r2SCAN+rVV10 gives β-TeO₃(213̄1) surface a surface energy of 1.5 J/m2.